crystal & space group & functional & Re(ε) at 633 nm & optical dielectric constant (imaginary part, 633 nm) \\
\hline
CuGa2Ir2 & No. 127 & DFT-r2SCAN & -3.1 & 20 \\
AlPb3Zr5 & No. 193 & DFT-r2SCAN & 5.5 & 21 \\